formula & symmetry & method & result \\
\hline
Y4Ga5Ge2 & P2/m & DFT-r2SCAN & 46 component of the elastic stiffness tensor in Voigt notation 0.0 GPa \\
Ta15Nb & Cmmm & DFT-r2SCAN & Fermi-level density of states 1.27 per eV per atom \\
TaV2Ge6 & C222 & DFT-r2SCAN & resistivity × MFP, worst axis 26.2 ×10⁻¹⁶ Ω m²; charge-current spin polarization Pj -46 % \\
TlICl & I4/mmm & r2SCAN shifted to the HSE06 gap with spin–orbit coupling & RI (long-wavelength limit) 2.29; electronic part of the relative permittivity (εel) 5.26; refractive index at a wavelength of 589 nm 2.53; long-wavelength Δn 0.769; refractive-index anisotropy at 589 nm 1.115; energy at which direct absorption first reaches 1 per micrometre 2.43 eV \\